Compound & Space group & Theory & Result & expt. \\
\hline
Cs$_{2}$Cu$_{2}$TiSe$_{4}$ & P4$_{2}$/mcm & DFT (PBE) & calculated density 4.92 g/cm^3; energy relative to competing phases -50 meV per atom; atomization energy per atom 3.67 eV/atom & - \\
CoGa$_{2}$Te$_{4}$ & I$\bar{4}$ & DFT (r2SCAN) & calculated density 5.56 g/cm^3; energy relative to competing phases 18 meV per atom; atomization energy per atom 3.09 eV/atom & - \\
Ba$_{2}$O(O$_{2}$) & P$\bar{6}$m2 & DFT (r2SCAN) & calculated density 5.47 g/cm^3; energy relative to competing phases 153 meV per atom; atomization energy per atom 4.72 eV/atom & - \\
MnFeP & P63mc & DFT (r2SCAN) & calculated density 6.54 g/cm^3; energy relative to competing phases 223 meV per atom; atomization energy per atom 4.07 eV/atom; DOS at E$_{F}$ 0.50 per eV per atom & - \\
Ti$_{2}$V$_{7}$O$_{11}$ & P1 & r2SCAN+U & calculated density 5.01 g/cm^3; energy relative to competing phases 38 meV per atom & - \\
Tl$_{4}$SnS$_{4}$ & P2$_{1}$ & DFT (r2SCAN) & calculated density 6.49 g/cm^3; energy relative to competing phases 16 meV per atom; atomization energy per atom 3.09 eV/atom & Tl4SnS4 (monoclinic, P21/c): density = 6.91 g/cm³ (calculated from lattice parameters, X-ray) \\
MoCoP & Pnma & DFT (r2SCAN) & calculated density 8.61 g/cm^3; energy relative to competing phases -84 meV per atom; atomization energy per atom 5.14 eV/atom; DOS at E$_{F}$ 0.36 per eV per atom & - \\
K3CrTe2 & Ibam & r2SCAN+rVV10 & calculated density 3.32 g/cm^3; atomization energy per atom 2.76 eV/atom & - \\
CsSb$_{4}$O$_{6}$I & P6/mmm & r2SCAN+rVV10 & calculated density 5.04 g/cm^3; energy relative to competing phases 36 meV per atom; atomization energy per atom 4.01 eV/atom & - \\
KBa$_{3}$Ag$_{4}$O$_{8}$ & I4/mmm & DFT (r2SCAN) & calculated density 6.35 g/cm^3; energy relative to competing phases 34 meV per atom; atomization energy per atom 3.95 eV/atom; DOS at E$_{F}$ 0.22 per eV per atom & - \\
SrAl$_{2}$C$_{2}$ & Pnma & DFT (r2SCAN) & calculated density 4.05 g/cm^3; energy relative to competing phases 87 meV per atom; atomization energy per atom 4.98 eV/atom & - \\
HgV$_{2}$O$_{6}$ & C2/m & DFT (r2SCAN) & calculated density 5.53 g/cm^3; energy relative to competing phases -18 meV per atom; atomization energy per atom 5.04 eV/atom & - \\